r²SCAN+rVV10 run on triclinic Co(C₂H₈N₂)(C₂O₄) (P-1) finished: vibrational Helmholtz free energy at 50 K = 207 meV atom⁻¹, vibrational Helmholtz free energy at 100 K = 206 meV atom⁻¹, vibrational Helmholtz free energy at 200 K = 200 meV atom⁻¹, vibrational Helmholtz free energy at 298 K = 191 meV atom⁻¹, vibrational Helmholtz free energy at 600 K = 143 meV atom⁻¹, vibrational Helmholtz free energy at 1000 K = 41 meV atom⁻¹
r²SCAN+rVV10 run on Rb3Sc3HfSe8 (R-3m) finished: vibrational Helmholtz free energy at 50 K = 25 meV atom⁻¹, vibrational Helmholtz free energy at 100 K = 20 meV atom⁻¹, vibrational Helmholtz free energy at 200 K = -4 meV atom⁻¹, vibrational Helmholtz free energy at 298 K = -38 meV atom⁻¹, vibrational Helmholtz free energy at 600 K = -188 meV atom⁻¹, vibrational Helmholtz free energy at 1000 K = -447 meV atom⁻¹
r2SCAN meta-GGA run on monoclinic Y₂TeO₆ (P2₁/c) finished: vibrational Helmholtz free energy at 50 K = 68 meV atom⁻¹, vibrational Helmholtz free energy at 100 K = 67 meV atom⁻¹, vibrational Helmholtz free energy at 200 K = 58 meV atom⁻¹, vibrational Helmholtz free energy at 298 K = 42 meV atom⁻¹, vibrational Helmholtz free energy at 600 K = -43 meV atom⁻¹, vibrational Helmholtz free energy at 1000 K = -210 meV atom⁻¹
r²SCAN+U run on tetragonal V₂CoK₂O₇ (P-42₁m) finished: vibrational Helmholtz free energy at 50 K = 65 meV atom⁻¹, vibrational Helmholtz free energy at 100 K = 62 meV atom⁻¹, vibrational Helmholtz free energy at 200 K = 49 meV atom⁻¹, vibrational Helmholtz free energy at 298 K = 28 meV atom⁻¹, vibrational Helmholtz free energy at 600 K = -74 meV atom⁻¹, vibrational Helmholtz free energy at 1000 K = -263 meV atom⁻¹
r2SCAN meta-GGA run on orthorhombic CrNdS₃ (Pnma) finished: vibrational Helmholtz free energy at 50 K = 40 meV atom⁻¹, vibrational Helmholtz free energy at 100 K = 38 meV atom⁻¹, vibrational Helmholtz free energy at 200 K = 24 meV atom⁻¹, vibrational Helmholtz free energy at 298 K = 1 meV atom⁻¹, vibrational Helmholtz free energy at 600 K = -113 meV atom⁻¹, vibrational Helmholtz free energy at 1000 K = -323 meV atom⁻¹
r2SCAN meta-GGA run on tetragonal ZnCdMg₂S₄ (I-42m) finished: vibrational Helmholtz free energy at 50 K = 41 meV atom⁻¹, vibrational Helmholtz free energy at 100 K = 37 meV atom⁻¹, vibrational Helmholtz free energy at 200 K = 22 meV atom⁻¹, vibrational Helmholtz free energy at 298 K = -4 meV atom⁻¹, vibrational Helmholtz free energy at 600 K = -122 meV atom⁻¹, vibrational Helmholtz free energy at 1000 K = -338 meV atom⁻¹
r2SCAN meta-GGA run on rhombohedral WNa₆O₆ (R-3) finished: vibrational Helmholtz free energy at 50 K = 58 meV atom⁻¹, vibrational Helmholtz free energy at 100 K = 56 meV atom⁻¹, vibrational Helmholtz free energy at 200 K = 47 meV atom⁻¹, vibrational Helmholtz free energy at 298 K = 29 meV atom⁻¹, vibrational Helmholtz free energy at 600 K = -63 meV atom⁻¹, vibrational Helmholtz free energy at 1000 K = -241 meV atom⁻¹
r2SCAN meta-GGA run on cubic CrAsTe (P2₁3) finished: vibrational Helmholtz free energy at 50 K = 31 meV atom⁻¹, vibrational Helmholtz free energy at 100 K = 27 meV atom⁻¹, vibrational Helmholtz free energy at 200 K = 9 meV atom⁻¹, vibrational Helmholtz free energy at 298 K = -20 meV atom⁻¹, vibrational Helmholtz free energy at 600 K = -153 meV atom⁻¹, vibrational Helmholtz free energy at 1000 K = -388 meV atom⁻¹
r2SCAN meta-GGA run on rhombohedral Rh₂ZrHfSb₂ (R3m) finished: vibrational Helmholtz free energy at 50 K = 29 meV atom⁻¹, vibrational Helmholtz free energy at 100 K = 26 meV atom⁻¹, vibrational Helmholtz free energy at 200 K = 7 meV atom⁻¹, vibrational Helmholtz free energy at 298 K = -23 meV atom⁻¹, vibrational Helmholtz free energy at 600 K = -157 meV atom⁻¹, vibrational Helmholtz free energy at 1000 K = -395 meV atom⁻¹
r2SCAN meta-GGA run on trigonal AgAsTeO₆ (P-31c) finished: vibrational Helmholtz free energy at 50 K = 72 meV atom⁻¹, vibrational Helmholtz free energy at 100 K = 70 meV atom⁻¹, vibrational Helmholtz free energy at 200 K = 60 meV atom⁻¹, vibrational Helmholtz free energy at 298 K = 44 meV atom⁻¹, vibrational Helmholtz free energy at 600 K = -42 meV atom⁻¹, vibrational Helmholtz free energy at 1000 K = -210 meV atom⁻¹
r2SCAN meta-GGA run on wurtzite boron monophosphide finished: vibrational Helmholtz free energy at 50 K = 102 meV atom⁻¹, vibrational Helmholtz free energy at 100 K = 102 meV atom⁻¹, vibrational Helmholtz free energy at 200 K = 99 meV atom⁻¹, vibrational Helmholtz free energy at 298 K = 92 meV atom⁻¹, vibrational Helmholtz free energy at 600 K = 41 meV atom⁻¹, vibrational Helmholtz free energy at 1000 K = -78 meV atom⁻¹
r²SCAN+rVV10 run on PbSbF7 (P-1) finished: vibrational Helmholtz free energy at 50 K = 51 meV atom⁻¹, vibrational Helmholtz free energy at 100 K = 48 meV atom⁻¹, vibrational Helmholtz free energy at 200 K = 32 meV atom⁻¹, vibrational Helmholtz free energy at 298 K = 8 meV atom⁻¹, vibrational Helmholtz free energy at 600 K = -104 meV atom⁻¹, vibrational Helmholtz free energy at 1000 K = -311 meV atom⁻¹
r2SCAN meta-GGA run on ThAgPO (P4/nmm) finished: vibrational Helmholtz free energy at 50 K = 38 meV atom⁻¹, vibrational Helmholtz free energy at 100 K = 34 meV atom⁻¹, vibrational Helmholtz free energy at 200 K = 16 meV atom⁻¹, vibrational Helmholtz free energy at 298 K = -12 meV atom⁻¹, vibrational Helmholtz free energy at 600 K = -139 meV atom⁻¹, vibrational Helmholtz free energy at 1000 K = -366 meV atom⁻¹
r2SCAN meta-GGA run on rhombohedral trimagnesium dinitride (Mg₃N₂) (R-3c) finished: vibrational Helmholtz free energy at 50 K = 72 meV atom⁻¹, vibrational Helmholtz free energy at 100 K = 71 meV atom⁻¹, vibrational Helmholtz free energy at 200 K = 66 meV atom⁻¹, vibrational Helmholtz free energy at 298 K = 54 meV atom⁻¹, vibrational Helmholtz free energy at 600 K = -18 meV atom⁻¹, vibrational Helmholtz free energy at 1000 K = -169 meV atom⁻¹
r²SCAN+rVV10 run on C4H6ClLiO6 (P-1) finished: vibrational Helmholtz free energy at 50 K = 182 meV atom⁻¹, vibrational Helmholtz free energy at 100 K = 180 meV atom⁻¹, vibrational Helmholtz free energy at 200 K = 172 meV atom⁻¹, vibrational Helmholtz free energy at 298 K = 161 meV atom⁻¹, vibrational Helmholtz free energy at 600 K = 104 meV atom⁻¹, vibrational Helmholtz free energy at 1000 K = -12 meV atom⁻¹
r²SCAN+rVV10 run on C6H10S (C2/c) finished: vibrational Helmholtz free energy at 50 K = 229 meV atom⁻¹, vibrational Helmholtz free energy at 100 K = 228 meV atom⁻¹, vibrational Helmholtz free energy at 200 K = 221 meV atom⁻¹, vibrational Helmholtz free energy at 298 K = 211 meV atom⁻¹, vibrational Helmholtz free energy at 600 K = 163 meV atom⁻¹, vibrational Helmholtz free energy at 1000 K = 65 meV atom⁻¹
r2SCAN meta-GGA run on triclinic CsPrC₂O₆ (P-1) finished: vibrational Helmholtz free energy at 50 K = 95 meV atom⁻¹, vibrational Helmholtz free energy at 100 K = 92 meV atom⁻¹, vibrational Helmholtz free energy at 200 K = 80 meV atom⁻¹, vibrational Helmholtz free energy at 298 K = 60 meV atom⁻¹, vibrational Helmholtz free energy at 600 K = -31 meV atom⁻¹, vibrational Helmholtz free energy at 1000 K = -202 meV atom⁻¹
r2SCAN meta-GGA run on keutschite (Cu₂AgAsS₄) finished: vibrational Helmholtz free energy at 50 K = 34 meV atom⁻¹, vibrational Helmholtz free energy at 100 K = 29 meV atom⁻¹, vibrational Helmholtz free energy at 200 K = 9 meV atom⁻¹, vibrational Helmholtz free energy at 298 K = -21 meV atom⁻¹, vibrational Helmholtz free energy at 600 K = -157 meV atom⁻¹, vibrational Helmholtz free energy at 1000 K = -395 meV atom⁻¹
r²SCAN+rVV10 run on orthorhombic Cd₂HgSe₂S (Cmc2₁) finished: vibrational Helmholtz free energy at 50 K = 22 meV atom⁻¹, vibrational Helmholtz free energy at 100 K = 14 meV atom⁻¹, vibrational Helmholtz free energy at 200 K = -14 meV atom⁻¹, vibrational Helmholtz free energy at 298 K = -54 meV atom⁻¹, vibrational Helmholtz free energy at 600 K = -220 meV atom⁻¹, vibrational Helmholtz free energy at 1000 K = -500 meV atom⁻¹
r2SCAN meta-GGA run on cubic In₂MgCa (Fm-3m) finished: vibrational Helmholtz free energy at 50 K = 21 meV atom⁻¹, vibrational Helmholtz free energy at 100 K = 14 meV atom⁻¹, vibrational Helmholtz free energy at 200 K = -13 meV atom⁻¹, vibrational Helmholtz free energy at 298 K = -51 meV atom⁻¹, vibrational Helmholtz free energy at 600 K = -214 meV atom⁻¹, vibrational Helmholtz free energy at 1000 K = -489 meV atom⁻¹
r2SCAN meta-GGA run on monoclinic barium iodate (Ba(IO₃)₂) (C2/c) finished: vibrational Helmholtz free energy at 50 K = 59 meV atom⁻¹, vibrational Helmholtz free energy at 100 K = 55 meV atom⁻¹, vibrational Helmholtz free energy at 200 K = 40 meV atom⁻¹, vibrational Helmholtz free energy at 298 K = 16 meV atom⁻¹, vibrational Helmholtz free energy at 600 K = -94 meV atom⁻¹, vibrational Helmholtz free energy at 1000 K = -295 meV atom⁻¹
r2SCAN meta-GGA run on tetragonal FeCaAsF (P4/nmm) finished: vibrational Helmholtz free energy at 50 K = 37 meV atom⁻¹, vibrational Helmholtz free energy at 100 K = 35 meV atom⁻¹, vibrational Helmholtz free energy at 200 K = 20 meV atom⁻¹, vibrational Helmholtz free energy at 298 K = -5 meV atom⁻¹, vibrational Helmholtz free energy at 600 K = -124 meV atom⁻¹, vibrational Helmholtz free energy at 1000 K = -340 meV atom⁻¹
r2SCAN meta-GGA run on Zr2SbP (P63/mmc) finished: vibrational Helmholtz free energy at 50 K = 37 meV atom⁻¹, vibrational Helmholtz free energy at 100 K = 34 meV atom⁻¹, vibrational Helmholtz free energy at 200 K = 18 meV atom⁻¹, vibrational Helmholtz free energy at 298 K = -8 meV atom⁻¹, vibrational Helmholtz free energy at 600 K = -130 meV atom⁻¹, vibrational Helmholtz free energy at 1000 K = -350 meV atom⁻¹
r2SCAN meta-GGA run on CaFe2O4-type strontium scandate finished: vibrational Helmholtz free energy at 50 K = 62 meV atom⁻¹, vibrational Helmholtz free energy at 100 K = 61 meV atom⁻¹, vibrational Helmholtz free energy at 200 K = 53 meV atom⁻¹, vibrational Helmholtz free energy at 298 K = 38 meV atom⁻¹, vibrational Helmholtz free energy at 600 K = -47 meV atom⁻¹, vibrational Helmholtz free energy at 1000 K = -215 meV atom⁻¹